Q: What does r²SCAN+SOC give for C₅H₂Br₂S₃ (P2₁/c)?
A: The spin-splitting energy ΔE (VB) is 0.00 meV, the valence-band spin-splitting strength αv is 0.00 eV Å, the spin splitting of the conduction band is 0.00 meV and the conduction-band spin-splitting coefficient α is 0.00 eV Å.

Task: estimate the r²SCAN+SOC result for LiSrYSe₃ (C2/m).
Answer: spin-splitting energy ΔE (VB) 0.00 meV, valence-band spin-splitting strength αv 0.00 eV Å, spin splitting of the conduction band 0.00 meV and conduction-band spin-splitting coefficient α 0.00 eV Å

Task: estimate the r²SCAN+SOC result for Tl₂SeCl₂F₄ (I4/mmm).
Answer: spin-splitting energy ΔE (VB) 0.00 meV, valence-band spin-splitting strength αv 0.00 eV Å, spin splitting of the conduction band 0.00 meV and conduction-band spin-splitting coefficient α 0.00 eV Å

Task: estimate the r²SCAN+SOC result for RhGeTe (P2₁/c).
Answer: spin-splitting energy ΔE (VB) 0.00 meV, valence-band spin-splitting strength αv 0.00 eV Å, spin splitting of the conduction band 0.00 meV and conduction-band spin-splitting coefficient α 0.00 eV Å

Q: What does r²SCAN+SOC give for BaCdGeSe4 (Ama2)?
A: The spin-splitting energy ΔE (VB) is 0.00 meV and the spin splitting of the conduction band is 0.00 meV.

Task: estimate the r²SCAN+SOC result for Li₃YTe₃ (R3̄).
Answer: spin-splitting energy ΔE (VB) 0.00 meV, valence-band spin-splitting strength αv 0.00 eV Å, spin splitting of the conduction band 0.00 meV and conduction-band spin-splitting coefficient α 0.00 eV Å

Q: What does r²SCAN+SOC give for Ag₂SnTe₂ (C2/c)?
A: The spin-splitting energy ΔE (VB) is 0.00 meV, the valence-band spin-splitting strength αv is 0.00 eV Å, the spin splitting of the conduction band is 0.00 meV and the conduction-band spin-splitting coefficient α is 0.00 eV Å.

Task: estimate the r²SCAN+SOC result for ZnAl4S7 (Pmn21).
Answer: spin-splitting energy ΔE (VB) 0.00 meV and spin splitting of the conduction band 0.00 meV

Task: estimate the r²SCAN+SOC result for C₆H₄Ag₂N₂O₅ (P2₁/c).
Answer: spin-splitting energy ΔE (VB) 0.00 meV, valence-band spin-splitting strength αv 0.00 eV Å, spin splitting of the conduction band 0.00 meV and conduction-band spin-splitting coefficient α 0.00 eV Å

Task: estimate the r²SCAN+SOC result for CsRa₂BiO₅ (Immm).
Answer: spin-splitting energy ΔE (VB) 0.00 meV, valence-band spin-splitting strength αv 0.00 eV Å, spin splitting of the conduction band 0.00 meV and conduction-band spin-splitting coefficient α 0.00 eV Å

Task: estimate the r²SCAN+SOC result for AgGaSeS (I212121).
Answer: spin-splitting energy ΔE (VB) 23 meV, valence-band spin-splitting strength αv 0.28 eV Å, spin splitting of the conduction band 0.00 meV and conduction-band spin-splitting coefficient α 0.06 eV Å

Q: What does r²SCAN+SOC give for AcOCl (P4/nmm)?
A: The spin-splitting energy ΔE (VB) is 0.00 meV, the valence-band spin-splitting strength αv is 0.00 eV Å, the spin splitting of the conduction band is 0.00 meV and the conduction-band spin-splitting coefficient α is 0.00 eV Å.

Task: estimate the r²SCAN+SOC result for NaCu₃Te₂ (R3̄m).
Answer: spin-splitting energy ΔE (VB) 0.00 meV, valence-band spin-splitting strength αv 0.00 eV Å, spin splitting of the conduction band 0.00 meV and conduction-band spin-splitting coefficient α 0.00 eV Å

Task: estimate the r²SCAN+SOC result for Cs₄PCl (R3̄m).
Answer: spin-splitting energy ΔE (VB) 0.00 meV, valence-band spin-splitting strength αv 0.00 eV Å, spin splitting of the conduction band 0.00 meV and conduction-band spin-splitting coefficient α 0.00 eV Å

Task: estimate the r²SCAN+SOC result for C₂₄H₃₈N₂O₄ (P1̄).
Answer: spin-splitting energy ΔE (VB) 0.00 meV, valence-band spin-splitting strength αv 0.00 eV Å, spin splitting of the conduction band 0.00 meV and conduction-band spin-splitting coefficient α 0.00 eV Å

Task: estimate the r²SCAN+SOC result for CdThF₆ (Fm3̄m).
Answer: spin-splitting energy ΔE (VB) 0.00 meV, valence-band spin-splitting strength αv 0.00 eV Å, spin splitting of the conduction band 0.00 meV and conduction-band spin-splitting coefficient α 0.00 eV Å

Q: What does r²SCAN+SOC give for RbBiTeSe (R3m)?
A: The spin-splitting energy ΔE (VB) is 50 meV, the spin splitting of the conduction band is 0.00 meV and the conduction-band spin-splitting coefficient α is 0.07 eV Å.

Q: What does r²SCAN+SOC give for La₂NbO₅ (I4/m)?
A: The spin-splitting energy ΔE (VB) is 0.00 meV, the valence-band spin-splitting strength αv is 0.00 eV Å, the spin splitting of the conduction band is 0.00 meV and the conduction-band spin-splitting coefficient α is 0.00 eV Å.

Q: What does r²SCAN+SOC give for C18H24N2O10S2 (P-1)?
A: The spin-splitting energy ΔE (VB) is 0.00 meV, the valence-band spin-splitting strength αv is 0.00 eV Å, the spin splitting of the conduction band is 0.00 meV and the conduction-band spin-splitting coefficient α is 0.00 eV Å.

Q: What does r²SCAN+SOC give for KTlZrS₃ (P2₁/m)?
A: The spin-splitting energy ΔE (VB) is 0.00 meV, the valence-band spin-splitting strength αv is 0.00 eV Å, the spin splitting of the conduction band is 0.00 meV and the conduction-band spin-splitting coefficient α is 0.00 eV Å.

Q: What does r²SCAN+SOC give for AgBiSnS3 (P21/m)?
A: The spin-splitting energy ΔE (VB) is 0.00 meV, the valence-band spin-splitting strength αv is 0.00 eV Å, the spin splitting of the conduction band is 0.00 meV and the conduction-band spin-splitting coefficient α is 0.00 eV Å.

Q: What does r²SCAN+SOC give for ZnTiN₂ (Pna2₁)?
A: The spin-splitting energy ΔE (VB) is 5 meV and the spin splitting of the conduction band is 2 meV.

Q: What does r²SCAN+SOC give for Rb2PbI2F2 (I4/mmm)?
A: The spin-splitting energy ΔE (VB) is 0.00 meV, the valence-band spin-splitting strength αv is 0.00 eV Å, the spin splitting of the conduction band is 0.00 meV and the conduction-band spin-splitting coefficient α is 0.00 eV Å.

Task: estimate the r²SCAN+SOC result for benitoite-type KCaP₃O₉.
Answer: spin-splitting energy ΔE (VB) 2 meV and spin splitting of the conduction band 0.00 meV

Task: estimate the r²SCAN+SOC result for Ba₂OsN₄ (P2₁/m).
Answer: spin-splitting energy ΔE (VB) 0.00 meV, valence-band spin-splitting strength αv 0.00 eV Å, spin splitting of the conduction band 0.00 meV and conduction-band spin-splitting coefficient α 0.00 eV Å

Q: What does r²SCAN+SOC give for CdAt (P3̄m1)?
A: The spin-splitting energy ΔE (VB) is 0.00 meV, the valence-band spin-splitting strength αv is 0.00 eV Å, the spin splitting of the conduction band is 0.00 meV and the conduction-band spin-splitting coefficient α is 0.00 eV Å.

Task: estimate the r²SCAN+SOC result for MgPoO3 (Pnma).
Answer: spin-splitting energy ΔE (VB) 0.00 meV, valence-band spin-splitting strength αv 0.00 eV Å, spin splitting of the conduction band 0.00 meV and conduction-band spin-splitting coefficient α 0.00 eV Å

Task: estimate the r²SCAN+SOC result for LiTaOsGe (F4̄3m).
Answer: spin-splitting energy ΔE (VB) 0.00 meV, valence-band spin-splitting strength αv 0.11 eV Å, spin splitting of the conduction band 6 meV and conduction-band spin-splitting coefficient α 0.22 eV Å

Q: What does r²SCAN+SOC give for C16H12Cl2N4Zn (P-1)?
A: The spin-splitting energy ΔE (VB) is 0.00 meV, the valence-band spin-splitting strength αv is 0.00 eV Å, the spin splitting of the conduction band is 0.00 meV and the conduction-band spin-splitting coefficient α is 0.00 eV Å.

Task: estimate the r²SCAN+SOC result for Na₂SiS₃ (P2₁/c).
Answer: spin-splitting energy ΔE (VB) 0.00 meV, valence-band spin-splitting strength αv 0.00 eV Å, spin splitting of the conduction band 0.00 meV and conduction-band spin-splitting coefficient α 0.00 eV Å

Task: estimate the r²SCAN+SOC result for Cd₂UOsO₈ (Cmmm).
Answer: spin-splitting energy ΔE (VB) 0.00 meV, valence-band spin-splitting strength αv 0.00 eV Å, spin splitting of the conduction band 0.00 meV and conduction-band spin-splitting coefficient α 0.00 eV Å

Q: What does r²SCAN+SOC give for BaAgScF₆ (P3̄1c)?
A: The spin-splitting energy ΔE (VB) is 0.00 meV, the valence-band spin-splitting strength αv is 0.00 eV Å, the spin splitting of the conduction band is 0.00 meV and the conduction-band spin-splitting coefficient α is 0.00 eV Å.